Computed values

| Formula | Space group | Functional | Heat of formation [eV atom⁻¹] |
|---|---|---|---|
| TmIr2B | P6222 | PBE | -0.70 |
| MnFe₂P₆ | Pnnm, No. 58 | PBE | -0.53 |